Simulation summary

compound & space group & system & theory & remark & highest zone-center phonon [cm⁻¹] \\
\hline
AsBiLu$_2$ & R-3m & +2.4% biaxial strain parallel to (0001), zero out-of-plane strain & HISS & without LO-TO splitting & 154 \\
Zr2GeC & R3m & - & MACE-MPA-0 (machine-learned potential) & without LO-TO splitting & 458 \\
GeInSb & R-3m & - & PET-OMAD-S (machine-learned potential) & without LO-TO splitting & 212 \\
NbPt$_8$V & Cmmm & lattice fixed to that of NbVAu$_8$ & r²SCAN & without LO-TO splitting & 197 \\
CaPtSiSn$_2$ & I4mm & - & PET-OMat-S (machine-learned potential) & without LO-TO splitting & 383 \\
AuLiTe & P6$_3$mc & - & GGA-PBEsol & without LO-TO splitting & 237 \\
Mg2Te3O & P21 & - & GGA-PBEsol & without LO-TO splitting & 632 \\
MnFeB2 & Amm2 & - & r²SCAN & without LO-TO splitting & 792 \\
ordered Ga$_{0.75}$Al$_{0.25}$As$_{0.75}$Sb$_{0.25}$ & R3m & +3.6% shear deformation between [0001] and [1-100] & PET-OMat-S+D3(BJ) (machine-learned potential) & without LO-TO splitting & 346 \\
CaCu$_2$GeS$_2$Te$_2$ & Fmm2 & - & r²SCAN & without LO-TO splitting & 364 \\
Cu2ZnSnSe3Te & Cm & +2.4% biaxial strain in the (001) plane, other dimensions held & PET-MAD-S 1.6 (machine-learned potential) & without LO-TO splitting & 198 \\
ordered CdS$_{0.25}$Se$_{0.75}$ & Pm & (001) plane strained biaxially by +1.6% & r²SCAN & without LO-TO splitting & 255 \\